C₁₄H₂₆N₄ (P1̄) by r²SCAN+rVV10 → C45 -2.0 GPa, C46 -0.5 GPa, C56 -1.1 GPa